Computed values

| compound | space group | case | theory | result |
|---|---|---|---|---|
| SnSSe | #9 | uniaxial strain ε = +1.6% along [010] | GLLB-SC | computed smallest direct gap 2.973 eV |
| Sc4Mn7Al | #164 | uniaxial strain ε = -1% along [11-20] | SCAN | density of states within about 0.4 eV of the Fermi level 1.024 states/eV per atom |
| BaSb2O6 | #162 | - | DFT-PBE | lowest optical phonon at the zone centre (negative if imaginary) 85.63 cm⁻¹ |
| AlB2-type TaB2 | P6/mmm | - | DFT-PBEsol | density of states within about 0.2 eV of the Fermi level 0.339 states/eV per atom; mean Fermi velocity 8.627 10⁵ m/s |